Compound & Case & Theory & Remark & Mean cation Bader charge in cation layer 1 (counted from the polarization's positive face) [e] & Mean cation Bader charge in cation layer 2 (counted from the polarization's positive face) [e] & Mean cation Bader charge in cation layer 3 (counted from the polarization's positive face) [e] & Mean cation Bader charge in cation layer 4 (counted from the polarization's positive face) [e] & Mean cation Bader charge in cation layer 5 (counted from the polarization's positive face) [e] \\
\hline
a free-standing (111) film of 5 cation layers cut from polar orthorhombic (Pca21) Hf0.5Zr0.5O2 & polar axis c, Hf and Zr in alternate planes, with 4 H2O taken up on each face and 1 × (H⁺ taken off on the positive face and H⁺ added on the negative face) per 45 Å² cell & r2SCAN+rVV10 & not checked against measurements & 2.68 & 2.67 & 2.67 & 2.67 & 2.67 \\